Compound  Symmetry  Case  Theory  Remark  Result
intermetallic Rh3PtAl4  Pmmm  -  HSE12  -  volume per atom 13.4 Å³ per atom
WZn2Ga  P4/mmm  -  HSE06  -  theoretical band gap Eg 0.00 eV
Na2TiTeO6  R3  -2.4% equibiaxial strain in (0001), other strain components zero  PBEsol  -  strain-induced change in total energy 13.99 meV per atom; avg. in-plane stress (+ = tension) -7.803 GPa
vanadium tungsten boride (V2WB6)  R-3m  -  HISS  -  lowest ω_opt(Γ) (< 0 if imaginary) 220.0 cm-1
AlInAsSb  R3m  -  HSE06  -  theoretical minimum direct band gap 0.737 eV
TiGe3O8  P-4m2  -  PBEsol  doubtful: the cell and its end members may not have kept one structure  E_mix (ref. TiO2 and GeO2, both Fd-3m) -27.76 meV per atom
intermetallic Ti3Au  P4/mmm  (001) in-plane biaxial strain of +1%  PBEsol  -  lowest ω_opt(Γ) (< 0 if imaginary) 105.0 cm-1
CsK2RbAu2P2  Pm  (001) in-plane biaxial strain of +1%  HSE06  -  theoretical band gap Eg 1.51 eV
MgSiPAs  Cc  -  r²SCAN  -  orientationally averaged electronic relative permittivity εr,∞ 8.220; directionally averaged long-wavelength refractive index 2.867
Ba5AsP7  Cm  -  PBEsol  doubtful  orientationally averaged electronic relative permittivity εr,∞ 10.73; directionally averaged long-wavelength refractive index 3.275
Ga2AlB2Sb5  R3m  -  PBEsol  -  volume per atom 24.2 Å³ per atom
intermetallic Ru2Cu2Co  Immm  -  r²SCAN  -  formation energy per atom 0.26 eV/atom
intermetallic TiNbMoAl5  P4/mmm  -  PBEsol  -  volume per atom 15.6 Å³ per atom
Rb2Na2SeTe  P4mm  -  HSE06  -  volume per atom 34.4 Å³ per atom
SrSnSSe  Pmm2  -  HSE06  -  a-axis lattice constant 4.244 Å; b-axis length 6.024 Å; c-axis length 4.457 Å; calculated density 4.625 g cm⁻³; mean distance to the closest neighbouring atom 2.871 Å
intermetallic WTa2Al  P42/mmc  -  r²SCAN  -  formation energy per atom -0.13 eV/atom
CoHgC4N4Se3S  P1  in the CdHgC4N4Se3S lattice  r²SCANh  -  largest single-site spin moment (m_max) 2.573 μ_B
Ba2AlTaO6  Fm-3m  on the lattice of Sr2AlTaO6  QSGW  -  theoretical minimum direct band gap 6.407 eV
BeAg2SiTe4  I-4  -  TASK  -  CBM effective mass 0.34 m0
rubidium magnesium phosphide (RbMg4P3)  P4/mmm  -  HSE06  -  theoretical minimum direct band gap 2.244 eV; hole effective mass (harmonic mean over directions) 0.827 m0
HgBe5S3Se3  P3m1  -  LDA  -  theoretical band gap Eg 1.32 eV
sodium indium telluride (NaInTe2)  I-42d  -  PBEsol  without LO-TO splitting  highest Γ-point phonon frequency 172 cm-1
RaPbSeO6  P312  -  r²SCAN+rVV10  -  formation energy per atom -1.40 eV/atom
Cd5SeTe4  R3m  -  HSE06  without LO-TO splitting  highest Γ-point phonon frequency 183 cm-1
MnSn2  P4/mmm  -  LDA  not the ground state  lowest ω_opt(Γ) (< 0 if imaginary) 57.92 cm-1
NS2O  P-1  under 2 GPa pressure  PET-OMAD-S+D3(BJ) (machine-learned potential)  -  volume per atom 15.1 Å³ per atom
GaAlB2N4  Cm  (100) in-plane biaxial strain of -1.6%  r²SCAN  -  a-axis lattice constant 10.50 Å; b-axis length 2.797 Å; c-axis length 4.927 Å; calculated density 4.465 g cm⁻³; mean distance to the closest neighbouring atom 1.655 Å; shortest center-to-vertex distance in the N coordination polyhedron 1.521 Å
indium nitride (InN)  -  strained +3% in shear between [1-100] and [0001]  PBEsol  -  strain-induced change in total energy 2.040 meV per atom; shear stress 1.418 GPa
intermetallic AlZn  Cm  in the AlCu lattice  r²SCAN  -  bulk resistivity at room temperature 4.2 μΩ·cm
InGa2AlN2As2  Pm  under 6 GPa pressure  HISS  -  theoretical band gap Eg 0.00 eV
intermetallic Zr2PtCuAl4  Amm2  -  PBEsol  without LO-TO splitting  highest Γ-point phonon frequency 411 cm-1
MoVS2Se2  P3m1  under 2 GPa pressure  LDA  -  volume per atom 17.1 Å³ per atom